bilayer of GaSe-type Ga2SeTe (Te-Ga-Ga-Se from the bottom) on SnSe2 in AbC AbbA stacking, site letters run upward, cations lowercase and anions uppercase, layers constrained to equal in-plane lattice constants | optB86b-vdW (remark: not checked against measurements; rough, as the gap is nearly or fully closed) | change in electrostatic potential from the bottom vacuum to the top vacuum: 60.9 mV | interlayer shear phonon frequency with the layers treated as rigid: 16.2 1/cm | out-of-plane rigid-layer mode frequency: 24.3 1/cm
F adatom on free-standing monolayer SnSe (puckered) | dielectric-dependent range-separated hybrid r2SCAN | stable charge state at midgap Fermi level: -1 e | stable charge state, max.: 1 e | lowest stable charge state: -1 e
α-cristobalite SiO2(101) surface with 4.9 single silanol groups per nm², band of the torsion of OH bonded to Hf (one mode per cell) at the reacting site after the step Hf-O-H* + AlMe3 → Hf-O-AlMe2* + CH4 (earlier: HfCl4 binds at O-H and loses Cl as HCl, then H2O replaces the grafted group's Cl with OH, releasing HCl (three times)), in-plane cell area of 1.6 nm² | r2SCAN+rVV10 (remark: the product may have lower forms; less sure, as it couples to atoms that were held) | contribution of the assigned motion to the band: 75 %
Cl diffusion along the coincidence interface of Mo(110) with Si-terminated 3C-SiC(111), matched at 6:5 surface cells, rotated by 19.5°, SiC strained by 2.3% and 0.2% | DFT (PBEsol) (remark: the same calculation in r2SCAN missed its lab check; an idealized interface) | solute segregation energy from the preferred site in bulk molybdenum (negative for binding): -2.11 eV